First-principles data

r2SCAN run on GdYMg2Au4 [P4/mmm] finished: B0 = 90 GPa
PBE run on W2CrB6 [Cmcm], NSP calculation finished: B0 = 294 GPa
r2SCAN+rVV10 run on lithium hexafluorogermanate [P-31m] finished: B0 = 28 GPa
r2SCAN run on RbAlO2 [Fd-3m] finished: B0 = 101 GPa
PBE run on TiTa2V3 [R-3m] finished: B0 = 176 GPa
r2SCAN+rVV10 run on Cs4Au2(CN)Cl [Cm] finished: B0 = 18 GPa
r2SCAN run on orthorhombic perovskite rubidium niobate finished: B0 = 94 GPa
r2SCAN run on LuOs2B2 [Fddd] finished: B0 = 215 GPa
r2SCAN run on Ca2Pd2In [P4/mbm] finished: B0 = 63 GPa
r2SCAN run on NbReGa8 [Pm-3m] finished: B0 = 97 GPa
PBE run on V3B4P [P-6m2] finished: B0 = 254 GPa
r2SCAN run on Gd3GaBr3 [Pm-3m] finished: B0 = 51 GPa
r2SCAN run on Lu2HfO5 [Cmcm] finished: B0 = 163 GPa
r2SCAN run on NaBC5 [Pm] finished: B0 = 122 GPa
PBE run on TiTaRu2 [Fm-3m] finished: B0 = 235 GPa
r2SCAN run on Ti2Fe3Al [P63/mmc] finished: B0 = 141 GPa
r2SCAN run on RbPb2Lu4Te3 [R-3m] finished: B0 = 44 GPa
r2SCAN+U run on NiZrCl6 [Pnn2] finished: B0 = 29 GPa
PBE run on LiBeN [P63/mmc] finished: B0 = 113 GPa
PBE run on Sm3Zn11 [Immm] finished: B0 = 72 GPa
r2SCAN+rVV10 run on Cs2NaSbF6 [Fm-3m] finished: B0 = 42 GPa
r2SCAN run on ScPd2Cd [Fm-3m] finished: B0 = 126 GPa
PBE run on Mo3O5F [Pmn21] finished: B0 = 229 GPa
r2SCAN run on Pt5TlAs [P4/mmm] finished: B0 = 201 GPa